Crystal & Space group & Case & Method & Remark & Result \\
\hline
γ-BaAlF5 & P21 & - & r²SCAN & - & highest polar longitudinal frequency 743 cm-1 \\
V$_2$Mg$_2$O$_7$ & C2/m, no. 12 & - & r²SCAN & - & rms displacement at 298 K (O, a) 0.126 Å; rms displacement at 298 K (O, b) 0.108 Å; rms displacement at 298 K (O, c) 0.111 Å \\
ZnCdGe$_2$As$_4$ & I$\bar{4}$, no. 82 & free holes & r²SCAN+SOC & The undoped crystal's own electrons and holes change the coefficient by 10 μV/K or more up to 10¹⁹ per cm³ at 600 K and up to 10¹⁹ at 900 K, and the second set's often at heavier doping and lower temperature too. Those values, of which some even have their sign reversed, hang on the gap, and on giving electrons and holes the same relaxation time. r2SCAN usually makes a gap too narrow. HSE06 gives these bands a gap of 0.69 eV & Seebeck coefficient at 600 K (doping 1e+18 per cm³) 121 μV/K; Seebeck coefficient at 600 K (doping 1e+19 per cm³) 351 μV/K; Seebeck coefficient at 600 K (doping 1e+20 per cm³) 190 μV/K; Seebeck coefficient at 600 K (doping 1e+21 per cm³) 81 μV/K \\
Mo$_3$Ta & Immm, no. 71 & - & PBEsol+SOC & - & resistivity at 300 K (a) 4.5 μΩ cm; resistivity at 300 K (b) 4.3 μΩ cm; resistivity at 300 K (c) 5.9 μΩ cm \\